Simulation summary

* amorphous SiO2 with 4.1 OH per nm², reaction O-H* + HfCp2Me2 → O-Hf(C5H5)2Me* + CH4 (HfCp2Me2 = bis(cyclopentadienyl)dimethylhafnium) at a full inhibitor layer of butylphosphonic acid (bound by BuPO3H2 + OH* → PC4H10O3* + H2O; 3.4 per nm²), less one molecule per cell,, 1.45 nm² cell: r²SCAN+rVV10 (remark: one patch of a glass that a learned potential made; the slab has a lower form) reacting H-C distance at the transition state 1.37 angstrom, reacting Hf-O distance at the transition state 3.99 angstrom, reacting O-H distance at the transition state 1.26 angstrom, reacting Hf-C distance at the transition state 2.53 angstrom
* free-standing (100) slab of antipolar orthorhombic (Pbca) HfO2 with 3 cation layers, pristine surface, indexed using lattice parameters 10.0, 5.2 and 5.0 Å: r²SCAN+rVV10 (remark: not checked against measurements; it may have no barrier to the lower form; only metastable) average metal–oxygen bond distance for O bonded to 2 cations on the side with the lower vacuum level 1.98 angstrom, average Bader charge of O bonded to 2 cations at the surface with the lower vacuum level -1.23 e, average metal–oxygen bond distance for O bonded to 4 cations on the side with the lower vacuum level 2.22 angstrom, average Bader charge of O bonded to 4 cations at the surface with the lower vacuum level -1.36 e
* indium gallium zinc oxide (space group P2/m), Rh_Ga, cation-ordered cell, M = 0 μB at charge +2, M = 1 μB at charge +1: DD-r²SCAN (remark: a lower electronic state was found; such values missed their lab check) reorganisation energy λ for q = +2, starting at the q = +1 equilibrium geometry 1.09 eV, mean number of phonons emitted (Huang–Rhys factor) on relaxing in charge state +2 from the charge +1 geometry 29, effective phonon energy at charge +2, +2/+1 configuration coordinate 33 meV, reorganisation energy λ for q = +1, starting at the q = +2 equilibrium geometry 1.28 eV, mean number of phonons emitted (Huang–Rhys factor) on relaxing in charge state +1 from the charge +2 geometry 32, effective phonon energy at charge +1, +2/+1 configuration coordinate 36 meV
* T-phase (P42/nmc) Hf0.5Zr0.5O2 (112) film with 8 layers of metal ions and vacuum on both sides, (hkl) in the 3.6 × 3.6 × 5.2 Å cell setting, Hf/Zr ordered in alternate planes, in-plane ε_xx = ε_yy = +3%, no adsorbates: HSE06 on r²SCAN+rVV10 geometries (remark: this method missed its lab check; it may have no barrier to the lower form; only metastable; the k-mesh can miss a band edge) ionisation energy from the bulk band edge (mean of both faces) 7.71 eV
* the reaction cyclo[C(C)CCHC(CC)CHCH]* → CCHC(CC)CHCHCC* on Ru(0001): optB88-vdW//rev-vdW-DF2 (remark: not checked against measurements) ΔE_rxn (species adsorbed separately) -0.12 eV
* H at a Σ = 11 (332)[1-10] symmetric tilt GB in body-centred cubic Mo, solute concentration at the boundary of 1 atom/0.93 nm²: r²SCAN (remark: this method missed its lab check) lowest segregation energy, referenced to an interstitial site in bulk Mo (negative values favour segregation) -0.83 eV
* titanium(III) nitride (space group Fm-3m), Zr substituting for Ti at the cation-centred (111) coherent twin boundary: r²SCAN (remark: not checked against measurements) E_seg at the site nearest the fault plane, negative for binding -0.380 eV, change in fault energy per 1% of sites, estimated for a dilute random solid solution -4.4 mJ/m²
* Si(100)-(2×1):Cl with one Cl per dimer atom, etch step (*Ge)2(*GeCl)SiCl + HCl(g) → (*Ge)(*GeCl)SiCl2 + *GeH (HCl breaking the Si-Ge back bond; Ge in place of three of the site's Si neighbours), 1.18 nm² surface cell: r²SCAN+rVV10 Si-Cl distance at the transition state (a bond that the reaction forms) 2.89 Å, Ge-H distance at the transition state (a bond that the reaction forms) 1.76 Å, scissile Cl–H bond length in the transition structure 1.82 angstrom, scissile Si–Ge bond length in the transition structure 2.78 angstrom, lower bound on the wavenumber of the unstable (imaginary) mode at the TS 457 cm⁻¹
* gas-phase reaction e + WCl4Br → WCl4 + Br⁺ + 2e: ωB97M-V//ωB97X-D3(BJ) (remark: not checked against measurements) thermodynamic threshold energy at 0 K 13.64 eV
* (110) ZnF2 with one additional ZnF2 unit, reaction Zn* + 2 F* + CH4(g) → ZnF(CH3)(g) + HF(g) at the added Zn atom (originally bonded to 5 F), 1.65 nm² surface cell: HSE06-D3(BJ)//r²SCAN+rVV10 (remark: r2SCAN+rVV10 missed its lab check on which materials etch) overall reaction energy, normalized per atom removed 2.71 eV